Simulation summary

Ga$_{2}$Mg(0001) in P6$_{3}$/mmc, #194, 6.8 Å thin film by r²SCAN+SOC (remark: doubtful: the cells may differ in a second way, such as a distortion that only some of them made, so their differences needn't come from the stated change) => E$_{surf}$ 1.4 J/m2
Nb2C in P-3m1, (10-10) surface, 13.5 Å film by PBEsol => E$_{surf}$ 3.4 J/m2